Simulation summary

rock salt SrPo by r2SCAN -> ΔEf -1.77 eV per atom
triclinic Dy12Ge5S28 [P1] by HSE06 (remark: 4f moments left out) -> magnetic moment per atom 0.00 μB per atom
triclinic Al3Ca3N5 [P-1] by r2SCAN -> ΔEf -1.41 eV per atom
tetragonal BiLaO2I2 [P4mm], (113) face by r2SCAN+D4 -> surface energy 0.49 J/m2
tetragonal Na3PS4 [P-42_1c] by Boltzmann equation in r2SCAN -> mean relative spectral width of the phonon modes at 300 K from Boltzmann transport theory at the r²SCAN level 11.00 %
tetragonal Cd4HgO5 [I4/m] by r2SCAN+rVV10 -> ΔEf -1.11 eV per atom
monoclinic MgCu2SiSeS3 [Cm] by r2SCAN -> theoretical density 3.80 g cm⁻³, decomposition energy ΔEd (compound minus competing phases) 15 meV per atom, energy of cohesion 3.99 eV per atom
monoclinic LuYO4 [Cm], (010) face by r2SCAN -> surface energy 1.53 J/m2
orthorhombic Mo3Ti [Immm] by r2SCAN, from the Fermi surface -> average Drude plasma frequency 6.05 eV
SrIr2GaSi [P4/nmm], (201) surface by r2SCAN -> WF 3.30 eV
rhombohedral MgSb2Se4 [R-3m] by r2SCAN+rVV10 -> modulus of rigidity (G) 22 GPa, Young's modulus E 56 GPa
CrVO4-type InPO4 [Cmcm] by the Bethe-Salpeter equation for an X-ray absorption spectrum (on r2SCAN's bands) (remark: at one of O's 2 sites) -> σ_abs at the first O K-edge XAS peak (BSE) 2.47 Mb
Ca2Si5N8 [Cc], (11-2) surface by r2SCAN+rVV10 (remark: may be polar) -> surface energy 2.30 J/m2
monoclinic W2HfO8 [C2/m] by HSE06 -> calculated lowest direct bandgap 5.08 eV, calculated band gap in the presence of spin-orbit coupling 4.95 eV
triclinic Bi2La2Ca3SrO12 [P1] by r2SCANh -> calculated VBM–CBM gap 3.89 eV
Th2N2S [P-3m1] by r2SCAN+rVV10 -> modulus of rigidity (G) 67 GPa, Young's modulus E 173 GPa